First-principles data

- Zn3P2S8 [No. 118], electron trapped by its own lattice distortion: r²SCAN self-trapping energy E_ST 0.42 eV, energy level below the conduction band minimum 1.70 eV, lattice deformation energy 1.28 eV, activation energy for hopping 0.41 eV
- Tl2SiS3 [No. 2], P_Si: r²SCAN+rVV10 with HSE06 band edges (+/−) thermodynamic transition level above the valence band edge 1.42 eV, (+/−) thermodynamic transition level below the conduction band edge 1.22 eV
- monoclinic hafnia [No. 14], S_O–Sn_Hf complex: HSE (remark: a level of S_O–Sn_Hf may be missing; shallow levels aren't counted) minimum stable charge -2 e
- SnVO2 [No. 166], (0001)-oriented surface, a half layer of Sn termination above O: r²SCAN scalar surface stress ½ Tr f (positive if tensile) 1.7 N/m
- 2H-MoS2 [P63/mmc], Ba on Mo's site: DD-RSH-CAM (remark: further charges may be stable) emission linewidth at 300 K for electron capture by the 0 charge state 0.18 eV
- quartz (silicon dioxide) [No. 154], N_O: HSE (+/0) thermodynamic transition level above the valence band edge 1.31 eV, (+/0) thermodynamic transition level below the conduction band edge 6.50 eV, (0/−) thermodynamic transition level above the valence band edge 3.75 eV, (0/−) thermodynamic transition level below the conduction band edge 4.06 eV
- Bi2ZnZrO6 [R3], Sn on Bi's site, site 3a at 0 0 0.5: DD-RSH-CAM (+/−) thermodynamic transition level above the valence band edge 2.95 eV, (+/−) thermodynamic transition level below the conduction band edge 1.89 eV
- CeNi2Al3 [No. 191], (10-11)-oriented surface, a half layer of Al termination above Ni: r²SCAN local moment on the cerium atoms nearest the surface 0.85 μB
- FeBe5 [F-43m], (100) surface, ending in Be over 2 Be and, on the other side, ending in 2 Be over Fe: r²SCAN average surface energy of the two slab faces 2.45 J/m2, mean direction-averaged surface stress (tensile positive) 0.5 N/m
- Ti10Si7 [P-31m], (10-11) surface, ending in Ti over Si: r²SCAN scalar surface stress ½ Tr f (positive if tensile) 2.6 N/m
- Ca4Nb2O9 [No. 14], O_i, growth conditions giving the lowest defect formation energy: r²SCAN with HSE06 band edges (remark: further charges may be stable) formation energy with the Fermi level at midgap 2.05 eV
- NiZrSnS3 [P21/m]: r²SCAN+rVV10 monolayer EA 4.19 eV, monolayer thickness excluding van der Waals radii 4.78 Å, layer-to-layer distance in the crystal 6.62 Å, shortest interlayer contact 3.38 Å
- Li2MgBr4 [No. 65], V_Mg, growth conditions giving the lowest defect formation energy: r²SCAN with HSE06 band edges formation energy with the Fermi level at midgap 0.81 eV
- beta-molybdenum digermanide [No. 139], (110)-oriented surface, MoGe2 termination above MoGe2: r²SCAN WF 4.2 eV
- SrMg3TiN4 [No. 88], Al_Ti: r²SCAN with HSE06 band edges (remark: further charges may be stable) no. of unpaired e⁻ (charge 0) 1, no. of unpaired e⁻ (charge -1) 0.00
- Mg2(SeO3)F2 [No. 62], V_O, Wyckoff position 4c at (0.16, 0.25, 0.1): r²SCAN with HSE06 band edges (remark: further charges may be stable) no. of unpaired e⁻ (charge +2) 0.00, no. of unpaired e⁻ (charge +1) 1, no. of unpaired e⁻ (charge 0) 0.00
- MgBeS2 [No. 122], Li_Be, growth conditions giving the lowest defect formation energy: r²SCAN with HSE06 band edges (remark: further charges may be stable) formation energy with the Fermi level at midgap 0.15 eV
- zinc-blende gallium(III) arsenide [No. 216], Ga_As–V_As complex: HSE (remark: Ga_As–v_As(-3) can rearrange into a lower defect; Ga_As–v_As can rearrange into a lower defect) metastable (2−/3−) thermodynamic transition level above the valence band edge 1.02 eV, metastable (2−/3−) thermodynamic transition level below the conduction band edge 0.32 eV
- hafnium dodecaboride [No. 225], (100)-oriented surface, 4 B termination above 4 B: r²SCAN WF 4.8 eV
- GeAsSe [No. 52], O_Se: r²SCAN+rVV10 with HSE06 band edges (remark: further charges may be stable) (0/2−) thermodynamic transition level above the valence band edge 2.16 eV, (0/2−) thermodynamic transition level below the conduction band edge 0.11 eV
- 4H-silicon carbide, Cl_C–V_Si complex: HSE (remark: shallow levels aren't counted) q_max (most positive stable charge) 2 e, minimum stable charge -1 e
- antimony sulfide [No. 2], Sn_Sb, 2i site at (0.39, 0.37, 0.83): HSE (remark: further charges may be stable) (+/−) thermodynamic transition level above the valence band edge 0.96 eV, (+/−) thermodynamic transition level below the conduction band edge 1.48 eV
- BaV3O8 [No. 2], (102)-oriented surface, a half layer of O termination above O, from the bulk band edges: r²SCAN+U E_vac − E_VBM 6.3 eV
- tin niobate [No. 15], V_Sn, growth conditions giving the lowest defect formation energy: r²SCAN with HSE06 band edges E_f(q = +2, E_F = E_VBM) 3.88 eV, E_f(q = 0, E_F = E_VBM) 3.11 eV, E_f(q = -2, E_F = E_VBM) 3.80 eV